Simulation summary

formula & space group & functional & atomic volume [Å3/atom] \\
\hline
Ru-Pt-Ga compound Ru2PtGa4 & I4/mmm & r2SCAN & 15.2 \\
Si2STe3 & Cm & LDA & 30.0 \\
Y2In2Se5S & Cm & r2SCAN+D3(BJ) & 28.1 \\
hafnium scandium silicide HfScSi & Ima2 & BEEF-vdW & 19.2 \\